Relaxed structures from a DFT study of these cases, among others:
- the reaction OH(surface) + HF(g) → F(surface) + H2O(g) on a rearranged form of hydroxylated hexagonal La2O3(0001), with OH, after replacing 0.8 OH per nm² by F
- the reaction OH(surface) + 1/2 F2(g) → F(surface) + 1/2 O2(g) + 1/2 H2(g) on a rearranged form of hydroxylated hexagonal La2O3(0001), with OH, after replacing 0.8 OH per nm² by F
- the reaction OH(surface) + HF(g) → F(surface) + H2O(g) on a rearranged form of hydroxylated hexagonal La2O3(0001), with OH, after replacing 2.5 OH per nm² by F
- the reaction OH(surface) + 1/2 F2(g) → F(surface) + 1/2 O2(g) + 1/2 H2(g) on a rearranged form of hydroxylated hexagonal La2O3(0001), with OH, after replacing 2.5 OH per nm² by F
- the removal of one surface atom as LaF3(g) on a rearranged form of hydroxylated hexagonal La2O3(0001), with OH, after replacing 2.5 OH per nm² by F
- the reaction OH(surface) + HF(g) → F(surface) + H2O(g) on a rearranged form of hydroxylated hexagonal La2O3(0001), with OH, after replacing 5.0 OH per nm² by F
- the reaction OH(surface) + 1/2 F2(g) → F(surface) + 1/2 O2(g) + 1/2 H2(g) on a rearranged form of hydroxylated hexagonal La2O3(0001), with OH, after replacing 5.0 OH per nm² by F
- the removal of one surface atom as LaF3(g) on a rearranged form of hydroxylated hexagonal La2O3(0001), with OH, after replacing 5.0 OH per nm² by F

They can include metastable forms and reference structures, such as a clean host or a free molecule. Learned potentials proposed many of the starting structures, and made any amorphous part.

The surface at one coverage (FH11La36O59), relaxed in r2SCAN+rVV10 with the first 45 atoms held:
107
Lattice="11.7859 0 0 -5.893 10.2069 0 0 0 32" pbc="T T F"
O 1.963 1.134 2
O 5.891 1.134 2
O 9.82 1.134 2
O -0.001 4.536 2
O 3.927 4.536 2
O 7.856 4.536 2
O -1.966 7.938 2
O 1.963 7.938 2
O 5.891 7.938 2
La -0.001 2.267 2.603
La 3.928 2.267 2.603
La 7.856 2.267 2.603
La -1.965 5.67 2.603
La 1.963 5.67 2.603
La 5.892 5.67 2.603
La -3.93 9.072 2.603
La -0.001 9.072 2.603
La 3.928 9.072 2.603
O 3.926 0 4.106
O 7.855 0 4.106
O 11.784 0 4.106
O 1.962 3.402 4.106
O 5.891 3.402 4.106
O 9.82 3.402 4.106
O -0.002 6.805 4.106
O 3.926 6.805 4.106
O 7.855 6.805 4.106
La 1.96 1.131 5.585
La 5.888 1.131 5.585
La 9.817 1.131 5.585
La -0.005 4.533 5.585
La 3.924 4.533 5.585
La 7.853 4.533 5.585
La -1.969 7.936 5.585
La 1.96 7.936 5.585
La 5.888 7.936 5.585
O -0.004 2.265 6.241
O 3.924 2.265 6.241
O 7.853 2.265 6.241
O -1.968 5.668 6.241
O 1.96 5.668 6.241
O 5.889 5.668 6.241
O -3.933 9.07 6.241
O -0.004 9.07 6.241
O 3.924 9.07 6.241
O 1.887 1.129 8.021
O 5.883 1.067 8.012
O 9.908 1.16 8.025
O 5.886 7.95 7.971
O 3.972 4.561 8.107
O 7.798 4.567 8.081
O -1.919 7.905 8.094
O 1.906 7.907 8.121
O -0.016 4.561 8.283
La 3.889 2.218 8.689
La 7.885 2.217 8.689
La -2.072 5.66 8.731
La 5.893 5.774 8.732
La -3.921 9.052 8.72
La -0.013 9.106 8.69
La 3.921 9.085 8.711
La 0.021 2.26 8.786
La 2.047 5.639 8.758
O 5.916 2.865 10.121
O -4.064 7.085 10.233
O 5.921 9.792 10.181
O 3.668 0.186 10.339
O 2.279 3.192 10.263
O 4.027 7.259 10.302
O 8.155 0.248 10.367
O 9.291 3.234 10.376
H 5.882 3.693 10.661
H -0.065 0.381 10.762
O 0.012 8.693 11.032
O 1.696 5.814 11.109
O -1.651 5.865 11.086
O 5.835 5.217 11.273
O -0.1 1.955 11.356
La 5.79 0.892 11.785
La 8.085 4.731 11.776
La 5.873 7.661 11.779
La 2.17 1.35 11.871
La -0.008 4.459 11.915
La 3.673 4.528 11.884
La 2.052 7.973 11.9
La 9.479 1.385 11.973
La -1.972 7.977 11.997
O 4.123 2.356 12.491
F -4.13 9.26 12.543
O 7.343 2.593 12.741
O 4.387 9.396 12.722
O 0.017 6.783 13.22
O -1.882 3.636 13.317
O 3.868 6.588 13.262
O 7.895 6.603 13.279
O 1.704 9.989 13.348
O 1.71 3.565 13.354
O -1.325 9.789 13.493
H 3.988 9.266 13.59
H 7.381 2.441 13.69
H 1.039 9.856 14.034
H 4.127 0.119 14.155
H 2.04 3.452 14.248
H 3.875 6.633 14.222
H -3.906 6.865 14.203
H 0.02 6.878 14.177
H -1.958 3.772 14.264

The surface at one coverage (F3H9La36O57), relaxed in r2SCAN+rVV10 with the first 45 atoms held:
105
Lattice="11.7859 0 0 -5.893 10.2069 0 0 0 32" pbc="T T F"
O 1.963 1.134 2
O 5.891 1.134 2
O 9.82 1.134 2
O -0.001 4.536 2
O 3.927 4.536 2
O 7.856 4.536 2
O -1.966 7.938 2
O 1.963 7.938 2
O 5.891 7.938 2
La -0.001 2.267 2.603
La 3.928 2.267 2.603
La 7.856 2.267 2.603
La -1.965 5.67 2.603
La 1.963 5.67 2.603
La 5.892 5.67 2.603
La -3.93 9.072 2.603
La -0.001 9.072 2.603
La 3.928 9.072 2.603
O 3.926 0 4.106
O 7.855 0 4.106
O 11.784 0 4.106
O 1.962 3.402 4.106
O 5.891 3.402 4.106
O 9.82 3.402 4.106
O -0.002 6.805 4.106
O 3.926 6.805 4.106
O 7.855 6.805 4.106
La 1.96 1.131 5.585
La 5.888 1.131 5.585
La 9.817 1.131 5.585
La -0.005 4.533 5.585
La 3.924 4.533 5.585
La 7.853 4.533 5.585
La -1.969 7.936 5.585
La 1.96 7.936 5.585
La 5.888 7.936 5.585
O -0.004 2.265 6.241
O 3.924 2.265 6.241
O 7.853 2.265 6.241
O -1.968 5.668 6.241
O 1.96 5.668 6.241
O 5.889 5.668 6.241
O -3.933 9.07 6.241
O -0.004 9.07 6.241
O 3.924 9.07 6.241
O 5.898 1.073 8.013
O 9.889 1.133 8.017
O 1.867 1.151 8.021
O 5.889 7.943 7.968
O 3.965 4.569 8.085
O 7.813 4.56 8.1
O -1.906 7.912 8.113
O 1.908 7.912 8.102
O 0.005 4.553 8.268
La 3.882 2.216 8.683
La 7.9 2.226 8.7
La 2.046 5.659 8.72
La 5.89 5.761 8.721
La -3.924 9.076 8.707
La 0 9.117 8.691
La 3.92 9.061 8.713
La -0.03 2.249 8.808
La -2.051 5.645 8.759
O 5.847 2.9 10.073
O 5.88 9.811 10.118
O 4.051 7.088 10.243
O 9.534 3.225 10.268
O -4.033 7.181 10.252
O 8.121 0.209 10.353
O 3.636 0.262 10.36
O 2.408 3.224 10.359
H 5.899 3.694 10.657
H 0.015 0.355 10.761
O -0.003 8.737 11.048
O -1.646 5.868 11.109
O 1.646 5.876 11.087
O 5.92 5.225 11.29
O 0.056 1.909 11.433
La 3.675 4.745 11.746
La 5.923 7.646 11.738
La 5.985 0.938 11.781
La 8.121 4.606 11.849
La 0.004 4.447 11.904
La -2.014 8.004 11.944
La 2.283 1.381 11.958
La 9.536 1.371 11.961
La 2.007 8.01 11.953
O 7.572 2.479 12.416
F -4.269 9.326 12.483
F 4.261 9.279 12.456
F 4.372 2.595 12.586
O 3.874 6.626 13.247
O 7.913 6.633 13.245
O 0.005 6.852 13.236
O 1.904 3.631 13.288
O 1.672 9.967 13.347
O -1.678 10.113 13.269
O -1.747 3.612 13.357
H 4.366 0.001 14.212
H 7.482 0.079 14.248
H 2.077 3.712 14.229
H 3.9 6.827 14.185
H 7.862 6.789 14.191
H 0.015 6.889 14.197
H -2.029 3.601 14.274

The surface at one coverage (F6H6La36O54), relaxed in r2SCAN+rVV10 with the first 45 atoms held:
102
Lattice="11.7859 0 0 -5.893 10.2069 0 0 0 32" pbc="T T F"
O 1.963 1.134 2
O 5.891 1.134 2
O 9.82 1.134 2
O -0.001 4.536 2
O 3.927 4.536 2
O 7.856 4.536 2
O -1.966 7.938 2
O 1.963 7.938 2
O 5.891 7.938 2
La -0.001 2.267 2.603
La 3.928 2.267 2.603
La 7.856 2.267 2.603
La -1.965 5.67 2.603
La 1.963 5.67 2.603
La 5.892 5.67 2.603
La -3.93 9.072 2.603
La -0.001 9.072 2.603
La 3.928 9.072 2.603
O 3.926 0 4.106
O 7.855 0 4.106
O 11.784 0 4.106
O 1.962 3.402 4.106
O 5.891 3.402 4.106
O 9.82 3.402 4.106
O -0.002 6.805 4.106
O 3.926 6.805 4.106
O 7.855 6.805 4.106
La 1.96 1.131 5.585
La 5.888 1.131 5.585
La 9.817 1.131 5.585
La -0.005 4.533 5.585
La 3.924 4.533 5.585
La 7.853 4.533 5.585
La -1.969 7.936 5.585
La 1.96 7.936 5.585
La 5.888 7.936 5.585
O -0.004 2.265 6.241
O 3.924 2.265 6.241
O 7.853 2.265 6.241
O -1.968 5.668 6.241
O 1.96 5.668 6.241
O 5.889 5.668 6.241
O -3.933 9.07 6.241
O -0.004 9.07 6.241
O 3.924 9.07 6.241
O 1.889 1.132 8.006
O 5.884 1.074 8.016
O 9.913 1.147 8.023
O 5.88 7.945 7.965
O 3.962 4.564 8.102
O 7.812 4.562 8.08
O -1.916 7.913 8.094
O 1.898 7.912 8.123
O -0.019 4.556 8.264
La 3.876 2.227 8.703
La 7.9 2.212 8.68
La -2.061 5.666 8.709
La 5.892 5.762 8.72
La -3.926 9.059 8.713
La -0.014 9.118 8.693
La 3.92 9.075 8.709
La 0.033 2.251 8.802
La 2.038 5.636 8.76
O 5.958 2.92 10.075
O 5.916 9.815 10.133
O 2.203 3.218 10.225
O 7.698 7.052 10.193
O 3.646 0.212 10.315
O 4.03 7.199 10.274
O 8.132 0.264 10.373
O 9.379 3.222 10.363
H 5.86 3.7 10.669
H -0.034 0.362 10.772
O -1.661 5.876 11.076
O 1.64 5.857 11.123
O -0.019 8.726 11.055
O 5.834 5.226 11.329
O -0.073 1.899 11.463
La 8.088 4.721 11.715
La 5.858 7.639 11.745
La 5.792 0.933 11.774
La 2.233 1.354 11.938
La -0.031 4.437 11.881
La 3.637 4.608 11.878
La 2.016 8.006 11.941
La 9.484 1.377 11.977
La -1.996 7.98 11.993
O 4.179 2.462 12.346
F -4.197 9.233 12.453
F 4.267 9.329 12.474
F 7.398 2.588 12.595
F 7.916 6.631 13.121
F 1.763 3.582 13.224
O 3.843 6.646 13.245
O -0.034 6.837 13.238
F -1.658 10.002 13.23
O -1.925 3.659 13.277
O 1.651 10.097 13.263
H -2.093 3.739 14.219
H -0.03 6.841 14.2
H 3.904 6.762 14.197
H 1.46 10.19 14.2

The surface at one coverage (F9H3La36O51), relaxed in r2SCAN+rVV10 with the first 45 atoms held:
99
Lattice="11.7859 0 0 -5.893 10.2069 0 0 0 32" pbc="T T F"
O 1.963 1.134 2
O 5.891 1.134 2
O 9.82 1.134 2
O -0.001 4.536 2
O 3.927 4.536 2
O 7.856 4.536 2
O -1.966 7.938 2
O 1.963 7.938 2
O 5.891 7.938 2
La -0.001 2.267 2.603
La 3.928 2.267 2.603
La 7.856 2.267 2.603
La -1.965 5.67 2.603
La 1.963 5.67 2.603
La 5.892 5.67 2.603
La -3.93 9.072 2.603
La -0.001 9.072 2.603
La 3.928 9.072 2.603
O 3.926 0 4.106
O 7.855 0 4.106
O 11.784 0 4.106
O 1.962 3.402 4.106
O 5.891 3.402 4.106
O 9.82 3.402 4.106
O -0.002 6.805 4.106
O 3.926 6.805 4.106
O 7.855 6.805 4.106
La 1.96 1.131 5.585
La 5.888 1.131 5.585
La 9.817 1.131 5.585
La -0.005 4.533 5.585
La 3.924 4.533 5.585
La 7.853 4.533 5.585
La -1.969 7.936 5.585
La 1.96 7.936 5.585
La 5.888 7.936 5.585
O -0.004 2.265 6.241
O 3.924 2.265 6.241
O 7.853 2.265 6.241
O -1.968 5.668 6.241
O 1.96 5.668 6.241
O 5.889 5.668 6.241
O -3.933 9.07 6.241
O -0.004 9.07 6.241
O 3.924 9.07 6.241
O 1.894 1.139 8.005
O 5.875 1.075 8.006
O 9.911 1.152 8.006
O 5.891 7.954 7.971
O 3.979 4.551 8.125
O 7.796 4.569 8.116
O -1.914 7.906 8.098
O 1.89 7.909 8.101
O -0.014 4.554 8.244
La 3.87 2.211 8.696
La 7.905 2.2 8.665
La -2.051 5.652 8.711
La 5.874 5.786 8.736
La -3.92 9.068 8.713
La -0.01 9.117 8.693
La 3.905 9.071 8.707
La 0.024 2.259 8.8
La 2.045 5.645 8.759
F 5.97 2.875 10.092
O 5.887 9.84 10.132
O 2.223 3.2 10.206
O 4.012 7.16 10.193
O 3.669 0.197 10.289
O 8.112 0.287 10.306
O 9.379 3.173 10.309
O -4.03 7.126 10.26
H -0.018 0.375 10.785
O -1.666 5.821 11.079
O 1.639 5.829 11.127
O 0 8.688 11.059
O 5.858 5.34 11.309
O -0.06 1.92 11.504
La 8.027 4.691 11.683
La 5.803 0.886 11.774
La 3.721 4.584 11.776
La 5.853 7.658 11.759
La 2.253 1.367 11.945
La 9.494 1.365 11.927
La -2.051 7.95 11.936
La -0.025 4.444 11.954
La 1.981 7.939 11.999
O 4.225 2.443 12.285
F -4.227 9.275 12.446
F 7.425 2.53 12.541
F 4.164 9.276 12.454
F 3.859 6.621 13.1
F 1.644 10.088 13.143
F -1.978 3.6 13.151
F 1.843 3.586 13.191
O 7.916 6.593 13.193
O -0.028 6.797 13.244
F -1.682 9.979 13.18
H 7.902 6.593 14.154
H -0.045 6.83 14.206

The surface at one coverage (F12La36O48), relaxed in r2SCAN+rVV10 with the first 45 atoms held:
96
Lattice="11.7859 0 0 -5.893 10.2069 0 0 0 32" pbc="T T F"
O 1.963 1.134 2
O 5.891 1.134 2
O 9.82 1.134 2
O -0.001 4.536 2
O 3.927 4.536 2
O 7.856 4.536 2
O -1.966 7.938 2
O 1.963 7.938 2
O 5.891 7.938 2
La -0.001 2.267 2.603
La 3.928 2.267 2.603
La 7.856 2.267 2.603
La -1.965 5.67 2.603
La 1.963 5.67 2.603
La 5.892 5.67 2.603
La -3.93 9.072 2.603
La -0.001 9.072 2.603
La 3.928 9.072 2.603
O 3.926 0 4.106
O 7.855 0 4.106
O 11.784 0 4.106
O 1.962 3.402 4.106
O 5.891 3.402 4.106
O 9.82 3.402 4.106
O -0.002 6.805 4.106
O 3.926 6.805 4.106
O 7.855 6.805 4.106
La 1.96 1.131 5.585
La 5.888 1.131 5.585
La 9.817 1.131 5.585
La -0.005 4.533 5.585
La 3.924 4.533 5.585
La 7.853 4.533 5.585
La -1.969 7.936 5.585
La 1.96 7.936 5.585
La 5.888 7.936 5.585
O -0.004 2.265 6.241
O 3.924 2.265 6.241
O 7.853 2.265 6.241
O -1.968 5.668 6.241
O 1.96 5.668 6.241
O 5.889 5.668 6.241
O -3.933 9.07 6.241
O -0.004 9.07 6.241
O 3.924 9.07 6.241
O 1.915 1.117 7.997
O 7.881 4.584 7.966
O 5.827 7.986 7.991
O 9.871 1.071 8.085
O 5.828 1.152 8.1
O 3.952 4.487 8.058
O -0.016 4.564 8.141
O -1.893 7.889 8.105
O 1.944 7.942 8.262
La 5.916 5.734 8.646
La 3.811 2.227 8.732
La 7.902 2.289 8.666
La -2.013 5.617 8.691
La 2.036 5.582 8.748
La -3.905 9.028 8.682
La 0.02 2.275 8.793
La 3.942 9.068 8.812
La -0.024 9.158 8.75
O 1.959 3.307 10.023
F -5.69 10.086 9.964
O 9.497 3.279 10.24
F 6.337 3.712 10.166
O -2.371 10.116 10.233
O 7.79 0.594 10.326
O 4.337 6.523 10.269
O 7.481 6.889 10.304
O -1.654 5.926 11.073
O 1.673 5.881 11.169
O 0.01 8.81 11.152
O 4.206 2.443 11.41
O 3.995 9.156 11.519
O -0.058 2.056 11.628
La 3.693 4.655 11.711
La 8.115 4.738 11.718
La 5.89 0.943 11.787
La 2.144 1.315 11.759
La 9.552 1.283 11.846
La 5.751 7.67 11.84
La -0.022 4.443 11.922
La -2.033 8.038 11.98
La 1.937 7.977 12.153
F -4.31 9.262 12.416
F 7.484 2.558 12.547
F 5.882 5.276 12.49
F 4.085 0.035 13.114
F 2.013 3.524 13.056
F -1.971 3.707 13.121
F -3.671 6.68 13.127
F 3.766 6.723 13.164
F -0.09 6.904 13.197
F 1.789 10.16 13.213
